Y2Pt4Ge3Si in P-4m2
functional: DFT (PBEsol)
N(E) within ~0.4 eV of E_F: 0.478 states/eV per atom

Cd2HgS2Te in Imm2, (100) surface, 12.9 Å thin film
functional: DFT (LDA)
remark: doubtful: it includes the strain energy of another functional's geometry
γ_surf: 0.43 J/m2

Rb2VCl4Br2 in I4/mmm, (100) surface, 10.6 Å thin film
functional: DFT (r2SCAN)
largest single-site spin moment (m_max): 1.011 μ_B

WSTe in R3m, isolated sheet, layer count 2
functional: r2SCAN+rVV10+SOC
remark: doubtful
ionization energy: 3.68 eV

Hf2Ge in I4/mcm, (101) surface, 6.1 Å thin film
functional: DFT (r2SCAN)
mean distance to the closest neighbouring atom: 2.738 Å
film thickness (nucleus to nucleus): 4.545 Å
minimum atomic pair distance r_min: 2.690 Å

Ga3N2P in Imm2, (100) surface, 6.8 Å thin film
functional: DFT (PBEsol)
ionization energy: 5.49 eV

Ca2AgIn in Fm-3m, (110) surface, 10.5 Å thin film
functional: HISS
remark: doubtful: it includes the strain energy of another functional's geometry
γ_surf: 0.59 J/m2

Ti5Ta5W2 in C2/m, tantalum-site niobium (NbTa) (site 1 of 3), 1 out of 15
functional: hybrid DFT (HSE06)
N(E) within ~0.4 eV of E_F: 0.919 states/eV per atom

La2Pd2Pb in P4/mbm
functional: GAM
N(E) within ~0.4 eV of E_F: 0.752 states/eV per atom

PbRu2ZrO6 in R3, neutral zirconium vacancy (VZr), 40-site supercell
functional: HSE12s
M_tot per cell: 12 μ_B
largest single-site spin moment (m_max): 1.425 μ_B

LaH2Cl, neutral Cl vacancy in a sheet, 72-atom cell
functional: hybrid DFT (HSE06)
remark: doubtful
EA: 3.49 eV

AuCu3-type YSn3, (111) surface, 5.4 Å thin film
functional: CHGNet 0.3.0 (machine-learned potential)
γ_surf: 0.34 J/m2